DFT results

trigonal elemental selenium (#154), -2.25% [11-20] uniaxial strain by PBE+D3(BJ) => hole effective mass (harmonic mean over directions) 0.232 m0, strain energy 1.037 meV/atom, axial stress under uniaxial loading (tensile positive) -0.591 GPa; vs expt.: unstrained Se (trigonal, P3121): hole mass 1.4 m_e (density-of-states)
W4S3Se5 (P3m1), -2% biaxial strain in the (0001) plane by LDA => hole effective mass (harmonic mean over directions) 1.089 m0
GaB3SbAs3 (Ima2) by PBE+D3(BJ) (remark: doubtful: the gap is so narrow that the bands may be inverted) => hole effective mass (harmonic mean over directions) 0.192 m0
Ge3Sn3N8 (#6) by PBE (remark: doubtful) => hole effective mass (harmonic mean over directions) 2.415 m0
KGeI3 (Pm-3m) by PBEsol (remark: doubtful: the gap is so narrow that the bands may be inverted) => hole effective mass (harmonic mean over directions) 0.021 m0
ScGaSi2O7 (C2) by PBE => hole effective mass (harmonic mean over directions) 2.182 m0
aluminum orthotantalate (#36), under 5 GPa by r2SCAN (remark: doubtful) => hole effective mass (harmonic mean over directions) 1.191 m0
tin(IV) oxide (#227) by LDA (remark: doubtful) => hole effective mass (harmonic mean over directions) 3.004 m0
InGa3Al2N6 (#156), -2.4% (0001) biaxial strain by PBE => hole effective mass (harmonic mean over directions) 0.587 m0, strain energy 16.91 meV/atom, average of the two in-plane principal stresses (tension taken as positive) -9.586 GPa
Cd7S5Se2 (#160) by PBEsol => hole effective mass (harmonic mean over directions) 0.284 m0
Be2Zn2S3Se (#156) by GLLB-SC => hole effective mass (harmonic mean over directions) 0.444 m0
Mg4As2O9 (P-3c1) by PBE (remark: doubtful) => hole effective mass (harmonic mean over directions) 2.679 m0
Sc2InN3 (#164), -1% (10-10) biaxial strain by r2SCAN+D3(BJ) => hole effective mass (harmonic mean over directions) 0.430 m0
InGaAl4P6 (C222) by PBEsol => hole effective mass (harmonic mean over directions) 0.293 m0
Pb2ZnF6 (#139) by rVV10 => hole effective mass (harmonic mean over directions) 1.192 m0
cubic spinel zinc indate by PBEsol (remark: doubtful) => hole effective mass (harmonic mean over directions) 1.579 m0